Computed values

Within r2SCAN+U, NiMgP2O7 (P1) is found to have a volume of 11 Å3/atom.

Bi12Mg36N11 (P4/mmm) was studied in r²SCAN, where its volume equals 17 Å3/atom.

Ti3Lu4O12 (P-1) was studied in r²SCAN, where its volume equals 12 Å3/atom.

SnCs2Sb2 (Ibam) was studied in r2SCAN+rVV10, where its volume equals 46 Å3/atom.